Simulation summary

At the LDA on r2SCAN+rVV10 geometries level, an m-HfO$_{2}$ (010) slab in vacuum (P21/c, 6 cation layers) (1 O replaced by NH on each surface per 26 Å² cell) (remark: not checked against measurements) shows a surface energy (mean of both faces, relative to the crystal and free NH3 and H2O at 0 K) of 2.34 J/m2, a relative energy ΔE with the bulk m-phase (P21/c) and isolated NH$_{3}$ and H$_{2}$O at 0 K as reference states of 641.3 meV per cation and a formation energy per NH replacing one O of the pristine slab, using NH$_{3}$ and producing H$_{2}$O (negative if favorable) of 0.998 eV.
At the DFT-r2SCAN level, O interstitial in amorphous In-Ga-O (In:Ga = 1:5) (Fermi level at the CBM, chemical potential set by ½O$_{2}$, site forming a peroxide-type O–O dimer in the 0 charge state, with Ga neighbors at 1.91 and 2.07 Å from one atom and 1.98 and 2.29 Å from the other) (remark: a learned potential made the glass; not checked against measurements, and a related check on crystals missed; a single hole may be bound too weakly; one site in one model) shows an energy of formation for charge state -1 of 0.25 eV.